r2SCAN on r2SCAN+rVV10 geometries predicts that a C atom (in C4F6; bonded to 2 C and F) of reacted hexafluorobutadiene (turned into C5H3F6 (with CH3 from the slab, on Si)) on α-cristobalite-type SiO2(101) with 4.9 CH3/nm² attached to surface silicon atoms (surface coverage 0.61 nm⁻²) (remark: other products may be lower) has a Q_Bader of C (ground state) of 0.67 e, a QTAIM charge of C in the presence of the core hole, including the hole's charge of -0.49 e and a Bader electrons gained by the adsorbate upon core-hole creation (overestimates the charge transfer) of 0.18.